Simulation summary

Calculations on Hf diffusion in bulk hcp Ru with DFT (PBEsol) (remark: the same calculation in r2SCAN missed its lab check) yield a substitutional hafnium energy relative to the most stable hafnium state there of 0.00 eV and a relative energy of the substitutional Hf–vacancy pair on Ru sites, referenced to the most stable Hf state there of 2.69 eV.